Computed values

CH₃(ads) on C₆H₆-precovered Mo(110) with a C₆H₆ areal density of 1.7 × 10^14 cm⁻², 1.75 nm² cell by rev-vdW-DF2 (remark: this method missed its lab check on clean surfaces; the clean surface's cell may differ in width) => ΔE_ads relative to the clean surface (positive = weaker adsorption) 0.08 eV